Computed values

HISS gives Cl_i in low-density a-InGaZnO4 (ρ = 5.24 g/cm³) (where the charge -1 state is a chloride ion with Cl bound to one Zn at 2.37 Å and another at 2.53 Å, Fermi energy at the conduction band edge, relative to half a Cl2 molecule) (remark: a learned potential made the glass; not checked against measurements; one site in one model) a charged-state formation energy (q = -1) of -2.50 eV.

ωB97M-V//r2SCAN+rVV10 with a CCSD(T) cluster correction gives the etch step (*Si)2(*SiCl)SiCl + HCl(g) → (*Si)2SiCl2 + *SiHCl (HCl breaking the Si-Si dimer bond) on (2×1)-reconstructed Si(100) carrying one Cl on every dimer atom (1.18 nm² supercell) (remark: r2SCAN+rVV10 missed its lab check on barriers; a lower path may exist) an E(TS) − E(adsorbed state) of 1.94 eV, an energy of the transition state relative to the isolated reactants of 1.79 eV, a reverse barrier of 1.89 eV and an overall activation barrier (maximum energy increase from any state to a subsequent one) of 1.94 eV.

r2SCAN on r2SCAN+rVV10 geometries predicts that a C atom (bonded to 3 H and C; one of 6 alike) of intact adsorbed SiH2(NHtBu)2 on adsorbate-free CoSi2(111) cut to expose an intact Si-Co-Si sandwich layer (coverage 0.91 × 10¹⁴ cm⁻²) (remark: at best metastable, as a reacted form is lower) has a ground-state QTAIM charge of C of 0.01 e, an atoms-in-molecules (AIM) charge on C with the core vacancy present and its charge counted of -1.14 e, a core-hole-induced increase in the adsorbate's Bader electron count (overestimates CT) of 0.32 and an initial-state ΔBE(C 1s) range across like atoms (max − min) of 0.49 eV.

r2SCAN ΔSCF on r2SCAN+rVV10 geometries predicts that an Al atom (in AlCl3HHfO2; bonded to 2 O, and to 2 O of the surface) of the adsorbed product of the step Al-O-H* + HfCl4 → Al-O-HfCl3* + HCl (earlier: AlMe3 monomer binds at O-H and loses Me as CH4, then H2O replaces the grafted group's Me with OH, releasing CH4 (twice)) on α-cristobalite SiO2(101) with 4.9 Q³ silanols/nm² (coverage 0.61 × 10¹⁴ cm⁻²) (remark: not checked against measurements; the product may have lower forms) has an Al 2p3/2 core-level shift vs. Al bonded to 3 C in gas-phase Al(CH3)3 of 0.90 eV, an initial-state part of the Al 2p3/2 shift (relative to Al bonded to 3 C in gaseous AlMe3) of 1.39 eV and a final-state (screening) part of the Al 2p3/2 shift (relative to Al bonded to 3 C in gaseous AlMe3) of -0.49 eV.

r2SCAN-D4//ωB97X-D3(BJ) predicts that RhCl(NH2)⁻ formation by electron attachment to gas-phase RhCl2(NH2) with loss of a neutral chlorine atom (remark: not checked against measurements; a ground state's spin is unsure) has a thermodynamic threshold energy at 0 K of 0.87 eV.

r2SCAN-D4//ωB97X-D3(BJ) predicts that gaseous RuMeCl (name: chloro(methyl)ruthenium) (remark: not checked against measurements) has a vertical detachment energy (VDE) of the anion of 1.99 eV.

rev-vdW-DF2//r2SCAN+rVV10 gives the reaction N-H* + AlMe3 → N-AlMe2* + CH4 (first ligand exchange) on NH2- and H-covered AlN(10-10), each outermost Al bearing one NH2 and each outermost N one H (0.93 nm² supercell) (remark: r2SCAN+rVV10 missed its lab check on barriers; a higher saddle may lie on the way; other bonds change too) a barrier height referenced to the adsorbed state of 1.05 eV, an apparent activation energy (TS relative to the separated reactants) of -0.19 eV and a reverse barrier from the adsorbed products of 0.87 eV.

PBEsol gives wurtzite GaN with Zn on 25% of the cation sites and Si on 25% of the cation sites (stress-free, one quasi-random Ga24Zn12Si12N48 cell) (remark: the same calculation in r2SCAN+rVV10 missed its lab check) an electronic dielectric constant in the basal plane of 5.73 and a high-frequency relative permittivity ε∞ along c of 5.92.